Calculated properties

r²SCAN+SOC run on Au4Ag3Bi in Pmma, neutral Au-on-Ag antisite (site 1 of 3), 32-atom cell, from the pure elements (remark: doubtful: it includes the strain energy of another functional's geometry) finished: formation energy E_f = 0.11 eV
GGA-PBEsol run on Nd₂BiSb₃O₈I₂ in I4mm finished: magnetic moment = 0.37 μ_B/atom
HSE run on Mg₈Rh₂Au(001) in C2/m, d_slab = 18.5 Å finished: computed energy gap = 0.00 eV
DSH run on ZnHfO₃ in Pnma finished: computed energy gap = 5.56 eV
WC run on Cd₃Zn₂Te₃Se₂ in Cm finished: computed energy gap = 0.65 eV
GGA-PBEsol run on Pb₄Cd₃Te₃Se₄ in Cm finished: mass density = 7.868 g/cm³, mean distance to the closest neighbouring atom = 2.870 angstrom, unit-cell parameter a = 13.43 angstrom, length of lattice vector b = 6.179 angstrom, c-axis lattice parameter = 9.611 angstrom, conventional-cell β = 99.27 °
r²SCAN run on GaAl3Sb4 in P3m1, neutral Sb vacancy (site 1 of 4), 32-atom cell, from the pure elements finished: formation energy E_f = 3.70 eV
r²SCAN run on Ru₄NiGe₅ in C2/m finished: formation energy from the elements = -0.10 eV per atom